Fe2PdPt6 in C2/m was studied in SevenNet-0 (machine-learned potential), where its softest optical mode frequency at q = 0 (negative if unstable) equals 48.16 1/cm.
Within DFT-PBEsol, trigonal LaAuZnSb2 in P3m1 is found to have a softest optical mode frequency at q = 0 (negative if unstable) of 55.86 1/cm.
Ti2Cu2GeSiSb2 in P-4m2 was studied in DFT-PBEsol, where its softest optical mode frequency at q = 0 (negative if unstable) equals 84.32 1/cm.
cubic V6RuCo in Pm-3 was studied in DFT-PBEsol, where its softest optical mode frequency at q = 0 (negative if unstable) equals 167.8 1/cm.